Computed values

With r2SCAN+rVV10, we obtain for the reaction B(CH3)3(g) → B(CH3)2* + CH3* (dissociative adsorption) at two neighbouring top atoms (bare C and bare C) on otherwise H-covered 4H-SiC(000-1) (0.98 nm² cell) a ΔZPE of reaction (separated reactants → product) of 0.17 eV.
Calculations on one impact of a neutral 15 eV Ar atom on chlorinated monoclinic HfO2(-111) with 2.3 terminal Cl per nm² and 6.9 bridging Cl per nm² (incident along the normal, aimed at a point 0.1 Å from the highest atom, which is Cl, on a line that passes 0.07 Å from Cl 2.1 Å above the top and 0.70 Å from Hf 0.2 Å below the top, slab at 0 K) with r2SCAN molecular dynamics (remark: the total energy wasn't well conserved; one trajectory, not a mean) yield a kinetic energy of the atoms remaining in or on the target in the last MD frame (296 fs) of 5.49 eV, an increase in potential energy at the end of the 296 fs run of 6.41 eV and an energy transferred to the surrounding solid, modelled by damping, over the full 296 fs trajectory of 2.70 eV.
With G0W0@ωB97X-D3(BJ)//ωB97X-D3(BJ), we obtain for gaseous Rh(hfac)(C2H4)2 (name: bis(ethylene)(hexafluoroacetylacetonato)rhodium) (remark: not checked against measurements) an electron binding energy of occupied level 31, numbered downward from the highest with degenerate levels taken together of 23.7 eV, an electron binding energy of occupied level 32, numbered downward from the highest with degenerate levels taken together of 24.6 eV, an electron binding energy of occupied level 33, numbered downward from the highest with degenerate levels taken together of 24.6 eV, an electron binding energy of occupied level 34, numbered downward from the highest with degenerate levels taken together of 25.5 eV, an electron binding energy of occupied level 35, numbered downward from the highest with degenerate levels taken together of 32.6 eV and an electron binding energy of occupied level 36, numbered downward from the highest with degenerate levels taken together of 38.3 eV.
Calculations on the band of the wag of CH2 bonded to C and two Mo (mixed with the wag of CH2 bonded to C and three Mo; one mode per cell) at the reacting site after the step Et* → CH2=CH2* + H* (earlier: Et is adsorbed alone) on pristine Mo(110) (1.1 nm² cell) with rev-vdW-DF2 (remark: not checked against measurements; the product may have lower forms) yield an IR intensity per cell with the field normal to the surface of 3.1 km/mol.
Calculations on an O atom (neighbours Ga at 1.76 Å (which has 4 O), Ga at 1.90 Å (4 O), Ga at 2.05 Å (6 O); 3.6 Å from the defect) at an O vacancy with one H 2.3 Å away (charge -1; as H on metal; the missing O was bonded to 3 Ga; the metals nearest to the vacant site are Ga at 1.0 Å, Ga at 1.7 Å, Ga at 3.0 Å, Ga at 3.5 Å and Ga at 3.6 Å) in a-Ga2O3 with r²SCAN (remark: such values missed their lab check; a learned potential made the glass; metals trap two of the electrons; includes a lasting rearrangement of the glass) yield a ¹⁷O quadrupole coupling C_Q (eQV_zz/h) of 5.69 MHz and a quadrupolar asymmetry parameter η_Q of 0.64.
Calculations on an ordered monolayer of the thiol C11H22S (R-SH → RS* + ½ H2, R = undec-10-enyl) on bare TiN(100) (3.2 molecules per nm², 2 per cell) with optB88-vdW on rev-vdW-DF2 geometries (remark: this kind of calculation missed its lab check; such changes were mostly too negative; noisy by about 0.05 eV) yield a work function shift ΔΦ on coating of 1.08 eV.
Calculations on a bilayer of α-In2Se3-type Ga2Te3 (fourfold side down) in AbBcA BaAcB stacking (sites lettered from the bottom, anions in capitals) with DFT-LDA (remark: not checked against measurements; rough, as the gap is nearly or fully closed; a layer's own planes slip at some shifts, so it may keep its form only by symmetry) yield a spacing of the atomic planes bounding the van der Waals gap of 3.131 angstrom, a change in electrostatic potential from the bottom vacuum to the top vacuum of -890.8 mV, an interlayer shear phonon frequency with the layers treated as rigid of 12.9 1/cm and a wavenumber of the rigid-layer breathing mode of 22.1 1/cm.
With r2SCAN+rVV10, we obtain for the band of the antisymmetric C-H stretch of CH3 bonded to N (the highest in wavenumber of 3 such; one mode per cell) at the reacting site after the step SiMe3(NMe2) → SiMe3* + NMe2* on clean β-Si3N4(0001) slab (1.5 nm² cell) (remark: the product may have lower forms) an average interatomic distance in the bonds that stretch of 1.088 angstrom and a bond-parallel Cartesian force constant k_∥ between the two bonded atoms of 30.7 eV/Å².